DFT results

r2SCAN+rVV10 gives monoclinic Al3GaB2As5P (Cm, #8) a theoretical E_gap of 0.45 eV. PBE gives a Ru substitutional on Co (next to 6 Co, 2 Ni and 4 Rh) in orthorhombic NiCo2Rh (Pmm2, #25) (12.5% Ru) an a of 2.607 Å, a unit cell dimension b of 4.139 Å, a c-axis length of 4.489 Å, an average distance from the impurity site to the 12 nearest atoms of 2.592 Å and a change in cell volume per atom of 1.838 %.